Calculated properties

formula & system & theory & remark & In 3d BE shift vs. mean In BE of the defect-free film [eV] \\
\hline
InGaZnO$_{4}$ in the amorphous state & In atom (neighbours O at 2.07, 2.11, 2.25, 2.26, 2.27 and 2.29 Å; nearest metal Zn at 3.09 Å; 3.21 Å from the defect) at interstitial H (charge +1; as a hydroxyl; nearest metals Zn at 2.5 Å, In at 2.6 Å, Ga at 3.0 Å, In at 3.0 Å and In at 3.2 Å) & r²SCAN ΔSCF & not checked against measurements; a learned potential made the glass; includes a lasting rearrangement of the glass; without the cell's charged background, about 0.2 eV higher per unit of positive charge & 0.01 \\